Simulation summary

[r²SCAN ΔSCF on r²SCAN+rVV10 geometries] OH-terminated amorphous HfO2 (6.7 OH nm⁻²), C atom (in C11H24HfN3; bonded to 3 H and N; one of 6 alike) of reacted HfCp(NMe2)3 (split into C9H17HfN2 (on O) and C2H7N (with H from the slab, with no bond to the surface)), coverage 0.84 per nm² (remark: not checked against measurements; one small patch, and a learned potential made the glass; other products may be lower): C 1s CLS (reference: C bonded to 3 H and 1 N in CpHf(NMe2)3 gas) = -1.40 eV, initial-state C 1s binding-energy shift vs. C bound to 3 H and N in gas-phase CpHf(NMe2)3 = -0.55 eV, final-state (relaxation) contribution to the C 1s binding-energy shift vs C bound to 3 H and one N in gaseous CpHf(NMe2)3 = -0.85 eV
[ωB97M-V without VV10//ωB97X-D3(BJ)] gaseous CuO, name: copper monoxide (remark: not checked against measurements): electronic contribution to the mean static polarizability = 4.35 Å3
[r²SCAN-D4//PBE0-D3(BJ)] the gas-phase reaction Al(C2H5)2(MeCp) → Al(C2H5)(MeCp) + C2H5 (remark: not checked against measurements): reaction enthalpy ΔrH at T = 298 K = 267.9 kJ mol⁻¹
[HSE] β-gallium oxide (C2/m), Mg dopant on a Ga site (Mg_Ga), charge 0, spin 1/2, on the Ga site with 6 O at a mean 2.00 Å, about C1 symmetry, nucleus: O with 3 Ga at 1.85 to 1.93 Å, 2.78 Å from the atom with the most spin: ¹⁷O principal hyperfine coupling constant (smallest in magnitude) = 1.02 MHz, principal component of A(¹⁷O) with the second-largest magnitude = 1.16 MHz, oxygen-17 hyperfine interaction tensor eigenvalue farthest from zero = -14.6 MHz, core-polarisation term of the isotropic ¹⁷O HFCC = 4.08 MHz